Calculated properties

Formula & Case & Method & Remark & Result \\
\hline
wurtzite GaN with In on 16.7% of the cation sites & (0001) film at -2% biaxial strain, one quasi-random Ga40In8N48 cell & DFT-LDA & not checked against measurements & clamped static relative permittivity perpendicular to the c axis 9.81; low-frequency dielectric constant for E ∥ c, clamped cell 11.11 \\
amorphous MoO$_{3}$ surface bearing 4.1 OH groups per square nanometer, a model of the native oxide on Mo metal & reaction Hf(NMe2)4 → Hf(NMe2)3* + NMe2* (Hf(NMe2)4 = tetrakis(dimethylamido)hafnium) at a full inhibitor layer of (dimethylamino)trimethylsilane (bound by SiMe3(NMe2) + H* → SiC3H9* + C2H7N; 2.7 per nm²), less one molecule per cell,, 1.46 nm² cell & optB88-vdW//r2SCAN+rVV10 & not checked against measurements; from a constrained structure, not a true saddle; its electronic state is in doubt; one patch of a glass that a learned potential made & energy barrier with respect to the adsorbed state 1.14 eV \\